Crystal & Symmetry & Theory & Remark & Mixing energy relative to Ru6Ge2Si and Co6Ge2Si in the P-62m structure [meV/atom] \\
\hline
Co2Ge2Ru4Si & Amm2 & PBEsol & doubtful: the cell and its end members may not have kept one structure & 11.49 \\
Co5Ge2RuSi & Amm2 & optB88-vdW & doubtful: it includes the strain energy of another functional's geometry & 10.50 \\
Co3Ru3Ge2Si & P-62m & optB88-vdW & doubtful: it includes the strain energy of another functional's geometry & 10.38 \\